Simulation summary

Within DFT-PBEsol, Zr2Nb2Pd in I4/mmm, tetragonal is found to have a density of states within about 0.4 eV of the Fermi level of 0.888 states/eV per atom.
Within DFT-r2SCAN, Pt substituting for Ir in Ba2IrO6 in P63mc (1 in 4) is found to have a density of states within about 0.4 eV of the Fermi level of 0.641 states/eV per atom.
Within SOGGA, a neutral C interstitial in Pt2Ag3 in P2/m (40-atom cell) is found to have a density of states within about 0.4 eV of the Fermi level of 0.448 states/eV per atom.
A Co atom occupying a Ni lattice site in Zr5NiSb3 in P63/mcm, hexagonal (25% Co) was studied in MGGAC, where its density of states within about 0.4 eV of the Fermi level equals 0.636 states/eV per atom.
Within DFT-r2SCAN, Co4Pt5Ni4 in P-1, triclinic is found to have a density of states within about 0.4 eV of the Fermi level of 0.856 states/eV per atom, a spin polarisation near the Fermi level of -61.66 % and a largest spin moment on one atom of 2.091 μB.
An Y atom occupying an Ag lattice site in CuAl2-type AgIn2 (12.5% Y) was studied in DFT-r2SCAN, where its density of states within about 0.4 eV of the Fermi level equals 0.391 states/eV per atom.
A neutral vacant Sb site (8-fold site) in MgLaSb2 in P4/nmm, tetragonal (64-atom cell) was studied in DFT-PBEsol, where its density of states within about 0.4 eV of the Fermi level equals 0.496 states/eV per atom.
A neutral H interstitial defect in CoCrFeO4 in Imma, orthorhombic (28-atom cell) was studied in DFT-r2SCAN (remark: not the ground state), where its density of states within about 0.4 eV of the Fermi level equals 0.133 states/eV per atom, its spin polarisation near the Fermi level equals -39.41 %, its net spin moment of the cell equals 43 μB and its largest spin moment on one atom equals 3.841 μB.
A Mo atom occupying a Ta lattice site in TaNbCo3Cu in Amm2, orthorhombic (1 in 6) was studied in DFT-PBEsol, where its density of states within about 0.4 eV of the Fermi level equals 1.329 states/eV per atom.
A neutral In-on-Ag antisite in ordered Sc2AgIn0.5Al0.5 in R-3m, rhombohedral (32-atom cell) was studied in HISS, where its density of states within about 0.4 eV of the Fermi level equals 0.445 states/eV per atom.
Within HSEsol, a neutral vacant Sc site in Sc3Zr5N8 in R-3m, rhombohedral (32-atom cell) is found to have a density of states within about 0.4 eV of the Fermi level of 0.180 states/eV per atom.
Within DFT-r2SCAN, a neutral vacant Ru site (next to 2 Co, 2 Nb, 4 Ru and 6 Ti) in Ti3NbRu3Co in Amm2, orthorhombic (32-atom cell) is found to have a density of states within about 0.4 eV of the Fermi level of 0.511 states/eV per atom, a spin polarisation near the Fermi level of 31.29 %, a net spin moment of the cell of 5.367 μB and a largest spin moment on one atom of 1.597 μB.
A Hf atom occupying a Ta lattice site (next to 4 Ta and 4 W) in Ta4W3 in R-3m, rhombohedral (1 in 16) was studied in DFT-PBEsol, where its density of states within about 0.4 eV of the Fermi level equals 0.863 states/eV per atom.
Within SOGGA, Pd5Sn in C2/m is found to have a density of states within about 0.4 eV of the Fermi level of 0.808 states/eV per atom.
IrCo2Ni in P4/mmm, tetragonal was studied in DFT-PBEsol, where its density of states within about 0.4 eV of the Fermi level equals 1.339 states/eV per atom, its spin polarisation near the Fermi level equals -16.85 % and its largest spin moment on one atom equals 1.569 μB.
Within DFT-HSE06, Nb4IrRhAl6 in P-3m1, trigonal is found to have a density of states within about 0.4 eV of the Fermi level of 0.419 states/eV per atom.
A Sn atom occupying a Co lattice site in TaCo2 in Fd-3m, cubic (1 in 16) was studied in DFT-PBEsol, where its density of states within about 0.4 eV of the Fermi level equals 1.336 states/eV per atom, its net spin moment of the cell equals 0.000 μB and its largest spin moment on one atom equals 0.000 μB.
BaPd4B in Pnma, orthorhombic was studied in DFT-PBEsol, where its density of states within about 0.4 eV of the Fermi level equals 0.292 states/eV per atom.
A Ba atom occupying a Ca lattice site in CaPd2P2 in P2/m, monoclinic (1 in 6) was studied in r²SCAN+D3(BJ), where its density of states within about 0.4 eV of the Fermi level equals 0.333 states/eV per atom.
Within DFT-PBEsol, an Au atom occupying a Pd lattice site (5-fold site) in Sr3Pd4Sn7 in P-1, triclinic (1 in 8) is found to have a density of states within about 0.4 eV of the Fermi level of 0.448 states/eV per atom.
Within MS1, a neutral As vacancy (site 1 of 3) in Sr2MgCu3As4 in P-4m2 (40-atom cell) is found to have a density of states within about 0.4 eV of the Fermi level of 0.155 states/eV per atom.
SrNi3Al2 in P6/mmm, hexagonal was studied in r²SCAN+SOC, where its density of states within about 0.4 eV of the Fermi level equals 0.419 states/eV per atom.
Within DFT-r2SCAN, a Zr atom occupying a Ni lattice site (14-fold site) in dinickel germanide in P63/mmc, hexagonal (1 in 24) is found to have a density of states within about 0.4 eV of the Fermi level of 0.548 states/eV per atom.
Within HISS, neutral interstitial Ge in Ge6Si5C3 in Cm, monoclinic (28-atom cell) is found to have a density of states within about 0.4 eV of the Fermi level of 0.070 states/eV per atom.
Within rSCAN, a Sn atom occupying a Ga lattice site (next to 8 Ga and 4 Mg) in MgGa6Al in P4/mmm, tetragonal (16.7% Sn) is found to have a density of states within about 0.4 eV of the Fermi level of 0.372 states/eV per atom.
Within r²SCAN+rVV10, a neutral vacant Ga site (12-fold site) in BaNi4Ga6 in P-6m2, hexagonal (33-atom cell) is found to have a density of states within about 0.4 eV of the Fermi level of 0.452 states/eV per atom.
Within DFT-PBEsol, a Mg atom occupying a Bi lattice site (5-fold site) in SrPd2Bi2 in P-1, triclinic (1 in 12) is found to have a density of states within about 0.4 eV of the Fermi level of 0.474 states/eV per atom.
A Hf atom occupying a Ta lattice site in Ta2V2C3 in P-1, triclinic (1 in 10) was studied in optB88-vdW, where its density of states within about 0.4 eV of the Fermi level equals 0.502 states/eV per atom.
A15 V3Au was studied in r²SCAN+SOC, where its density of states within about 0.4 eV of the Fermi level equals 1.332 states/eV per atom.
In substituting for Ga in Ti2Ru3Ga in P-3m1 (1 in 6) was studied in r²SCAN+SOC, where its density of states within about 0.4 eV of the Fermi level equals 0.550 states/eV per atom.
Y2ScAs2 in P4/mbm, tetragonal was studied in DFT-HSE06, where its density of states within about 0.4 eV of the Fermi level equals 0.583 states/eV per atom.
Within DFT-HSE06, Ti4ZnInN2 in P-6m2, hexagonal is found to have a density of states within about 0.4 eV of the Fermi level of 0.338 states/eV per atom.